{"formula": "Pd2Ni2GeSi3", "sg": "Pm", "xc": "PET-OMat-S (machine-learned potential)", "frequency of the lowest Γ-point optical mode (negative values denote imaginary frequencies) [cm-1]": 109.1}
{"formula": "Mg2AuAg", "sg": "Fm-3m", "xc": "r²SCAN", "frequency of the lowest Γ-point optical mode (negative values denote imaginary frequencies) [cm-1]": 77.97}